First-principles data

rev-vdW-DF2 gives the reaction Ni(CH2CHCH2)2* → Ni(CH2CHCH2)* + CH2CHCH2* on Si-terminated NiSi2(111) precovered with 5.2 CH2CHCH2 per nm² (1.15 nm² cell) (remark: this method missed its lab check on clean surfaces' barriers; the surface itself rearranges; it may split as it lands; the layer has a lower arrangement that the search missed; the layer rearranges into a higher form than its reference, and a lower one may exist; the search may have missed a lower arrangement of the layer) an activation energy from the adsorbed reactant of 0.78 eV.
r2SCAN+rVV10 predicts that the etch step *WOF2 + *F → WOF3(g) (the W is an adatom, and takes F from the terrace) on W(110) with 0.9 F per nm² on its terrace (1.13 nm² cell) (remark: the open-shell product is less sure) has a ΔZPE for the step to the separated products of -0.02 eV.
B3LYP-D4/C-PCM gives the third transition structure for aqueous oxidation of the Ga-P bond in Ga(OH)₂(H₂O)-PH₂ (GaP cluster) by H₂O₂ (4 further explicit waters, etchant at 1 mol/L, multistep oxidation; at this point: P-O forms, Ga-P breaks, O-O breaks and H transfer) a r(Ga–P_leaving) of 2.909 Å and a modulus of the imaginary frequency ωi of 566 cm^-1.
r²SCAN gives an O atom (of a hydroxyl; neighbours Ga at 2.16 Å (which has 5 O), In at 2.20 Å (6 O), In at 2.20 Å (6 O); H at 0.969 Å; 0.97 Å from the defect) at an O vacancy holding two H (charge +2; as one H on metal and a hydroxyl; the missing O was bonded to 4 In; nearest metals In at 2.1 Å, In at 2.5 Å, In at 2.6 Å, In at 3.1 Å and In at 3.7 Å) in amorphous oxide with a metal composition of In:Ga:Zn = 3:1:1 (remark: such values missed their lab check; a learned potential made the glass) a C_Q (e²qQ/h) of ¹⁷O of -5.76 MHz and an EFG asymmetry parameter η of 0.47.